Computed values

Within PET-MAD-S 1.6 (machine-learned potential), W2MoGeSi5 (Cm) is found to have a lowest zone-centre optic mode frequency (negative when imaginary) of 159.7 cm^-1.
Within DFT-PBEsol, the (110) facet of FeCo2NiB2 (Fmm2) (5.4 Å film) is found to have a magnetic moment of 0.8 Bohr magnetons per atom.
Within PBE+D3(BJ), the (100) facet of NaAg2SbS4 (I-42m) (12.1 Å film) (remark: doubtful: it includes the strain energy of another functional's geometry) is found to have a γ_surf of 0.5 J m-2.
Within DFT-PBE, the (001) facet of Nb3Mo4 (C2/m) (21.3 Å film) is found to have an average nearest-neighbor distance of 2.725 angstrom, a film thickness (nucleus to nucleus) of 19.94 angstrom and a shortest interatomic distance of 2.668 angstrom.
A neutral Sb vacancy (site 1 of 2) in GeSb2Se4 (R3m) (28-atom cell, from the pure elements) was studied in rev-vdW-DF2, where its ΔEf equals 1.4 eV.
The (110) facet of disodium acetylide (NaC) (I41/acd) (9.5 Å film) was studied in DFT-PBE (remark: doubtful: it includes the strain energy of another functional's geometry), where its γ_surf equals 0.4 J m-2.
The (10-10) facet of AlCu (R-3m) (4.0 Å film) was studied in DFT-PBE, where its DOS near EF (about ±0.2 eV) equals 0.475 states/eV per atom.
Within DFT (LDA), the (001) facet of monoclinic silver(I) carbonate (9.8 Å film) is found to have a calculated minimum vertical band gap of 1.276 eV.